| Formula | Case | Method | Remark | Activation barrier (from the adsorbed state) [eV] | Transition-state energy (relative to the separated reactants) [eV] |
|---|---|---|---|---|---|
| a-Ta₂O₅ with a surface OH coverage of 4.7 per nm² | reaction C4H12NOSi* + H2O → C4H13NOSi + OH* at a full inhibitor layer of bis(dimethylamino)dimethylsilane (bound by SiMe2(NMe2)2 + H* → SiC4H12N* + C2H7N; 3.1 per nm²), 1.27 nm² surface unit cell | ωB97M-V//r2SCAN+rVV10 | r2SCAN+rVV10 missed its lab check on layers' densities and losses; a lower path may exist; one patch of a glass that a learned potential made; the products lie above the transition state; the slab has a lower form | 0.91 | 0.13 |